First-principles data

Formula; Symmetry; Method; Result
SnO2; Pnma; r2SCAN; "change of the mean refractive index with pressure 3.46 10⁻³ per GPa; largest Brillouin figure n⁷p²/ρv 192.5 10⁻⁹ m² s/kg"
triclinic S4SiTl2; P-1, triclinic; r2SCAN+rVV10; "change of the mean refractive index with pressure 74.29 10⁻³ per GPa; largest acousto-optic figure of merit for longitudinal sound 369.18 10⁻¹⁵ s³/kg; largest Brillouin figure n⁷p²/ρv 5692.9 10⁻⁹ m² s/kg"
cubic CuRbS3Te; P2_13, cubic; r2SCAN+rVV10; "change of the mean refractive index with pressure 109.83 10⁻³ per GPa; largest acousto-optic figure of merit for longitudinal sound 350.17 10⁻¹⁵ s³/kg; largest Brillouin figure n⁷p²/ρv 3719 10⁻⁹ m² s/kg"
Ag3SbS3; P21/c; r2SCAN+rVV10; "change of the mean refractive index with pressure 74.06 10⁻³ per GPa; largest stress-optic coefficient 60.96 per TPa; largest acousto-optic figure of merit for longitudinal sound 389.81 10⁻¹⁵ s³/kg; largest Brillouin figure n⁷p²/ρv 8783 10⁻⁹ m² s/kg"
hexagonal Ca4Cl2O21Pb6Si6; P6_3/m, hexagonal; r2SCAN+rVV10; "change of the mean refractive index with pressure 11.48 10⁻³ per GPa; largest stress-optic coefficient 4.60 per TPa; largest acousto-optic figure of merit for longitudinal sound 7.90 10⁻¹⁵ s³/kg; largest Brillouin figure n⁷p²/ρv 222 10⁻⁹ m² s/kg"
monoclinic HfO6Te2; P2_1, monoclinic; r2SCAN+rVV10; "change of the mean refractive index with pressure 37.34 10⁻³ per GPa; largest stress-optic coefficient 26.44 per TPa; largest acousto-optic figure of merit for longitudinal sound 96.10 10⁻¹⁵ s³/kg; largest Brillouin figure n⁷p²/ρv 897.9 10⁻⁹ m² s/kg"
monoclinic Cl6TlV; C2/c, monoclinic; r2SCAN+rVV10; "change of the mean refractive index with pressure 130.78 10⁻³ per GPa; largest stress-optic coefficient 255.72 per TPa; largest acousto-optic figure of merit for longitudinal sound 1381.9 10⁻¹⁵ s³/kg; largest Brillouin figure n⁷p²/ρv 6112 10⁻⁹ m² s/kg"
KAcTe2; R-3m; r2SCAN+rVV10; "change of the mean refractive index with pressure 29.06 10⁻³ per GPa; largest stress-optic coefficient 21.37 per TPa; largest acousto-optic figure of merit for longitudinal sound 39.88 10⁻¹⁵ s³/kg; largest Brillouin figure n⁷p²/ρv 524 10⁻⁹ m² s/kg"
orthorhombic Li3SbSe3; Pna2_1, orthorhombic; r2SCAN+rVV10; "change of the mean refractive index with pressure 57.18 10⁻³ per GPa; largest stress-optic coefficient 50.46 per TPa; largest acousto-optic figure of merit for longitudinal sound 212.54 10⁻¹⁵ s³/kg; largest Brillouin figure n⁷p²/ρv 1241 10⁻⁹ m² s/kg"
Bi2O3; Pbca; PBEsol; "change of the mean refractive index with pressure 92.09 10⁻³ per GPa; largest stress-optic coefficient 27.64 per TPa; largest acousto-optic figure of merit for longitudinal sound 455.62 10⁻¹⁵ s³/kg; largest Brillouin figure n⁷p²/ρv 1846.7 10⁻⁹ m² s/kg"
orthorhombic Br2NbO2Tl; Amm2, orthorhombic; r2SCAN+rVV10; "change of the mean refractive index with pressure 23.61 10⁻³ per GPa; largest stress-optic coefficient 202 per TPa; largest acousto-optic figure of merit for longitudinal sound 59.55 10⁻¹⁵ s³/kg; largest Brillouin figure n⁷p²/ρv 1594.2 10⁻⁹ m² s/kg"
Tl6Ti2O6S; C2/m; r2SCAN; "change of the mean refractive index with pressure 114.02 10⁻³ per GPa; largest stress-optic coefficient 73.22 per TPa; largest acousto-optic figure of merit for longitudinal sound 587.52 10⁻¹⁵ s³/kg; largest Brillouin figure n⁷p²/ρv 3631.9 10⁻⁹ m² s/kg"
rhombohedral AlLi2Mg12O16Sc; R-3m, rhombohedral; r2SCAN; "change of the mean refractive index with pressure -0.97 10⁻³ per GPa; largest stress-optic coefficient 2.54 per TPa; largest acousto-optic figure of merit for longitudinal sound 0.28 10⁻¹⁵ s³/kg; largest Brillouin figure n⁷p²/ρv 0 10⁻⁹ m² s/kg"
monoclinic Cs4In4O7; C2, monoclinic; r2SCAN+rVV10; "change of the mean refractive index with pressure 3.35 10⁻³ per GPa; largest stress-optic coefficient 16.5 per TPa; largest acousto-optic figure of merit for longitudinal sound 5.14 10⁻¹⁵ s³/kg; largest Brillouin figure n⁷p²/ρv 88.6 10⁻⁹ m² s/kg"
monoclinic As4O12Si3; C2, monoclinic; r2SCAN; "change of the mean refractive index with pressure 22.50 10⁻³ per GPa; largest stress-optic coefficient 31.61 per TPa; largest acousto-optic figure of merit for longitudinal sound 38.57 10⁻¹⁵ s³/kg; largest Brillouin figure n⁷p²/ρv 714.1 10⁻⁹ m² s/kg"
cubic BiNa3Se3; P2_13, cubic; r2SCAN+rVV10; "change of the mean refractive index with pressure 96.63 10⁻³ per GPa; largest stress-optic coefficient 49.28 per TPa; largest acousto-optic figure of merit for longitudinal sound 328.22 10⁻¹⁵ s³/kg; largest Brillouin figure n⁷p²/ρv 4193 10⁻⁹ m² s/kg"
triclinic AlCu2GaSe5Zn; P1, triclinic; r2SCAN; "change of the mean refractive index with pressure -10.84 10⁻³ per GPa; largest stress-optic coefficient 30.59 per TPa; largest acousto-optic figure of merit for longitudinal sound 27.70 10⁻¹⁵ s³/kg; largest Brillouin figure n⁷p²/ρv 93.9 10⁻⁹ m² s/kg"
Hf2Nd2O7 pyrochlore; -; r2SCAN; "change of the mean refractive index with pressure 0.65 10⁻³ per GPa; largest stress-optic coefficient 5.17 per TPa; largest acousto-optic figure of merit for longitudinal sound 0.63 10⁻¹⁵ s³/kg; largest Brillouin figure n⁷p²/ρv 33.1 10⁻⁹ m² s/kg"
tetragonal At2K4Te; I4/mmm, tetragonal; r2SCAN; "change of the mean refractive index with pressure 37.42 10⁻³ per GPa; largest stress-optic coefficient 15.32 per TPa; largest acousto-optic figure of merit for longitudinal sound 31.56 10⁻¹⁵ s³/kg; largest Brillouin figure n⁷p²/ρv 217.2 10⁻⁹ m² s/kg"
monoclinic BaO7SnV2; Pc, monoclinic; r2SCAN+rVV10; "change of the mean refractive index with pressure 25.32 10⁻³ per GPa; largest stress-optic coefficient 18.96 per TPa; largest acousto-optic figure of merit for longitudinal sound 30.60 10⁻¹⁵ s³/kg; largest Brillouin figure n⁷p²/ρv 867 10⁻⁹ m² s/kg"
tetragonal O3PbTi; -; r2SCAN+rVV10; "change of the mean refractive index with pressure 35.70 10⁻³ per GPa; largest stress-optic coefficient 8.87 per TPa; largest acousto-optic figure of merit for longitudinal sound 74.69 10⁻¹⁵ s³/kg; largest Brillouin figure n⁷p²/ρv 1427 10⁻⁹ m² s/kg"